With PBEsol on HSE06 geometries, we obtain for a defect pair of substitutional nitrogen and substitutional platinum in c-Si (charge 0, spin 1/2, about C1 symmetry, nucleus: Pt with 3 Si at 2.33 to 2.37 Å and 1 N at 2.48 Å, part of the defect and with the most spin) (remark: transition-metal guests' couplings missed their lab check; this charge is never the stable one; the orbital term is left out, and may be large) a ¹⁹⁵Pt dipolar hyperfine constant A_dip (A∥ = A_iso + 2A_dip) of 200 MHz.